Formula & Symmetry & System & Functional & Result & expt. \\
\hline
Y4PtGa12 & Im-3m & Ge substituting for Ga (9-fold site), 1 in 24 & r2SCAN & unit cell dimension a 8.578 angstrom; ⟨d_NN⟩ (dopant site, 9-fold coordination) 2.872 angstrom; change in average atomic volume 0.236 % & - \\
LaAgGa6 & P4/mmm & - & r2SCAN & unit cell dimension a 4.545 angstrom; length of lattice vector c 7.654 angstrom & - \\
FePd2Ni7 & P2/m & - & r2SCAN & unit cell dimension a 6.217 angstrom; b lattice parameter 2.588 angstrom; length of lattice vector c 7.496 angstrom & - \\
RbMgBi & P4/nmm & - & r2SCAN & unit cell dimension a 4.979 angstrom; length of lattice vector c 8.712 angstrom & - \\
Co5Ni3Ag2 & P3m1 & Cd substituting for Ag (next to 6 Ag, 3 Co and 3 Ni), 12.5% Cd & PBEsol & unit cell dimension a 2.562 angstrom; length of lattice vector c 20.81 angstrom; ⟨d_NN⟩ (dopant site, 12-fold coordination) 2.657 angstrom; change in average atomic volume 0.354 % & - \\
KCa2O6I & R3 & - & r2SCAN & unit cell dimension a 5.796 angstrom; length of lattice vector c 15.39 angstrom & - \\
ordered In0.875Ga0.125As & Cm & Cd atom occupying an In lattice site (site 4 of 5), with 7.14% cadmium & r2SCAN & unit cell dimension a 14.82 angstrom; b lattice parameter 8.529 angstrom; length of lattice vector c 7.430 angstrom; ⟨d_NN⟩ (dopant site, 4-fold coordination) 2.618 angstrom; change in average atomic volume -0.135 % & - \\
OsCl4 (osmium tetrachloride) & Cmmm & Bi atom occupying an Os lattice site, 1 of 6 replaced & r2SCAN+D3(BJ) & unit cell dimension a 8.198 angstrom; b lattice parameter 8.290 angstrom; length of lattice vector c 3.664 angstrom; ⟨d_NN⟩ (dopant site, 6-fold coordination) 2.672 angstrom; change in average atomic volume 5.158 % & - \\
zinc-blende ZnO & - & - & r2SCAN & unit cell dimension a 4.563 angstrom & a = 4.47 Å (zinc-blende) \\
Cs4RuO4 & - & film with its surfaces parallel to the (010) planes, ~13 Å thick, indexed on the ordered crystal's axes & PBEsol & unit cell dimension a 6.633 angstrom; b lattice parameter 10.29 angstrom; ⟨d_NN⟩ 2.294 angstrom; vertical distance between the top and bottom atoms 12.20 angstrom & - \\
chalcopyrite cadmium silicon arsenide & - & Sb atom occupying a Cd lattice site, 1 of 8 replaced & r2SCAN & unit cell dimension a 6.025 angstrom; length of lattice vector c 10.74 angstrom; ⟨d_NN⟩ (dopant site, 4-fold coordination) 2.778 angstrom; change in average atomic volume 1.655 % & - \\
Li4Pt3Si & R32 & - & r2SCAN & unit cell dimension a 6.921 angstrom; length of lattice vector c 16.33 angstrom & - \\
Mo3Si4C7 & R3m & Sb atom occupying a Si lattice site (site 2 of 4), with 8.33% antimony & r2SCAN & unit cell dimension a 3.120 angstrom; length of lattice vector c 57.79 angstrom; ⟨d_NN⟩ (dopant site, 4-fold coordination) 2.094 angstrom; change in average atomic volume 2.059 % & - \\
Nb6WPt & I4/mmm & - & r2SCAN & unit cell dimension a 4.609 angstrom; length of lattice vector c 13.06 angstrom & - \\
Mn5Si3-type Y5Si3 & - & Cd atom occupying a Si lattice site, 1 of 18 replaced & r2SCAN & unit cell dimension a 8.478 angstrom; length of lattice vector c 6.419 angstrom; ⟨d_NN⟩ (dopant site, 11-fold coordination) 3.252 angstrom; change in average atomic volume 0.904 % & - \\
Au6GeBi2 & P-3 & - & PBEsol & unit cell dimension a 5.834 angstrom; length of lattice vector c 6.162 angstrom & - \\
InGa2PAs2 & P3m1 & - & r2SCAN & unit cell dimension a 4.042 angstrom; length of lattice vector c 20.13 angstrom & - \\
SnGe2Si9 & Cm & Mg atom occupying a Sn lattice site, 1 of 4 replaced & r2SCAN & unit cell dimension a 17.38 angstrom; b lattice parameter 3.858 angstrom; length of lattice vector c 7.906 angstrom; ⟨d_NN⟩ (dopant site, 4-fold coordination) 2.552 angstrom; change in average atomic volume -0.495 % & - \\
Y5Ge3C & P63/mcm & Zn atom occupying a Ge lattice site, 1 of 12 replaced & r2SCAN & unit cell dimension a 8.481 angstrom; length of lattice vector c 6.510 angstrom; ⟨d_NN⟩ (dopant site, 7-fold coordination) 3.123 angstrom; change in average atomic volume 0.286 % & - \\
RhAl3 & Cmcm & - & r2SCAN & unit cell dimension a 4.253 angstrom; b lattice parameter 7.366 angstrom; length of lattice vector c 7.740 angstrom; ρ_calc 5.036 g/cm3; ⟨d_NN⟩ 2.501 angstrom; average distance between Rh and its 11 nearest neighbours 2.654 angstrom & - \\
Sr3WO6 (tristrontium tungstate) & P21/c & - & HSE06 & unit cell dimension a 5.814 angstrom; b lattice parameter 6.060 angstrom; length of lattice vector c 10.17 angstrom; cell angle beta (conventional cell) 124.8 ° & - \\
ZrTa2SiC4 & P3m1 & Y atom occupying a Zr lattice site, 1 of 4 replaced & r2SCAN & unit cell dimension a 3.369 angstrom; length of lattice vector c 11.21 angstrom; ⟨d_NN⟩ (dopant site, 4-fold coordination) 2.308 angstrom; change in average atomic volume 1.005 % & - \\
Zn2SnSiP4 & I-4 & Pb substituting for Si, 1 in 5 & r2SCAN & unit cell dimension a 5.544 angstrom; length of lattice vector c 11.02 angstrom; ⟨d_NN⟩ (dopant site, 4-fold coordination) 2.579 angstrom; change in average atomic volume 2.287 % & - \\
Ca5Ga3 & Fmmm & Ba substituting for Ca (4-fold site), 1 in 20 & r2SCAN & unit cell dimension a 11.22 angstrom; b lattice parameter 11.22 angstrom; length of lattice vector c 15.00 angstrom; ⟨d_NN⟩ (dopant site, 4-fold coordination) 3.315 angstrom; change in average atomic volume 1.355 % & - \\